Computed values

PBEsol on HSE06 geometries gives the point defect C_B in h-BN in P6_3/mmc (at the measured lattice, charge 0, spin 1/2, about C3v symmetry, nucleus: B with 3 N at 1.44 to 1.45 Å, 2.49 Å from the atom with the most spin, mean of 6 alike) an a_iso(¹¹B) of 1.23 MHz, a ¹¹B anisotropic hyperfine constant b (A∥ = a + 2b) of 2.05 MHz, a ¹¹B quadrupolar coupling constant C_Q of 3.16 MHz and a spin density integrated over the atom's Voronoi cell of 0.035 electrons.
r2SCAN+rVV10 predicts that cerium-doped tetragonal-phase ZrO2 (P42/nmc), doping level 6.25% of cation sites (stress-free, one quasi-random Zr30Ce2O64 cell) has a V per cation of 33.97 Å³.